DFT results

wurtzite AlN with Y on 33.3% of the cation sites, (0001) film at -3% biaxial strain, one quasi-random Al32Y16N48 cell / r2SCAN+rVV10 (remark: not checked against measurements) / static permittivity perpendicular to c (at fixed strain): 10.51 / static permittivity along c (at fixed strain): 12.21
wurtzite-type AlN with zinc substituted on 16.7% and titanium on 16.7% of the cation sites, (0001) film, biaxial strain ε = -2%, one quasi-random cation arrangement in an Al32Zn8Ti8N48 cell / DFT-r2SCAN (remark: not checked against measurements) / static permittivity perpendicular to c (at fixed strain): 9.65 / static permittivity along c (at fixed strain): 11.52
wurtzite-structure AlN with 16.7% of its cation sites occupied by Y, (0001) film, biaxial strain ε = +3%, one quasi-random cation arrangement in an Al40Y8N48 cell / DFT-PBEsol (remark: not checked against measurements) / static permittivity perpendicular to c (at fixed strain): 10.25 / static permittivity along c (at fixed strain): 13.27
wurtzite GaN with charge-compensating vacancies on 4.17% of cation sites and 4.17% of N sites, relaxed lattice, Ga46N46 simulation cell / DFT-PBEsol / static permittivity perpendicular to c (at fixed strain): 10.38 / static permittivity along c (at fixed strain): 12.67
Mg-doped wurtzite GaN with 18.8% cation substitution and compensating N vacancies on 6.25% of N sites, zero pressure, one Ga39Mg9N45 SQS / DFT-r2SCAN (remark: not checked against measurements) / static permittivity perpendicular to c (at fixed strain): 9.65 / static permittivity along c (at fixed strain): 10.64
wurtzite GaN with Fe on 8.33% of the cation sites, stress-free, one quasi-random Ga44Fe4N48 cell / DFT-HSE06 (remark: not checked against measurements) / static permittivity perpendicular to c (at fixed strain): 9.61 / static permittivity along c (at fixed strain): 10.69
wurtzite-structure AlN with 33.3% of its cation sites occupied by Lu, (0001) film, biaxial strain ε = +1%, one quasi-random cation arrangement in an Al32Lu16N48 cell / DFT-r2SCAN (remark: not checked against measurements) / static permittivity perpendicular to c (at fixed strain): 9.46 / static permittivity along c (at fixed strain): 12.79
wurtzite GaN with Zn on 16.7% of the cation sites and Hf on 16.7% of the cation sites, stress-free, one quasi-random Ga32Zn8Hf8N48 cell / DFT (LDA) (remark: not checked against measurements) / static permittivity perpendicular to c (at fixed strain): 11.03 / static permittivity along c (at fixed strain): 13.89
wurtzite-structure Al0.75Sc0.25N with 12.5% of its cation sites occupied by Gd, zero pressure, one Al30Sc12Gd6N48 SQS / DFT (LDA) / static permittivity perpendicular to c (at fixed strain): 10.57 / static permittivity along c (at fixed strain): 15.05
wurtzite GaN with Y on 16.7% of the cation sites, (0001) film at 0% biaxial strain, one quasi-random Ga40Y8N48 cell / DFT (LDA) (remark: not checked against measurements) / static permittivity perpendicular to c (at fixed strain): 10.85 / static permittivity along c (at fixed strain): 12.81
wurtzite GaN with Y on 8.33% of the cation sites, stress-free, one quasi-random Ga44Y4N48 cell / r2SCAN+rVV10 (remark: not checked against measurements) / static permittivity perpendicular to c (at fixed strain): 10.12 / static permittivity along c (at fixed strain): 11.57
wurtzite Al0.75Sc0.25N with Mg on 4.17% of the cation sites and O on 4.17% of the anion sites, stress-free, one quasi-random Al34Sc12Mg2N46O2 cell / r2SCAN+rVV10 / static permittivity perpendicular to c (at fixed strain): 9.02 / static permittivity along c (at fixed strain): 12.15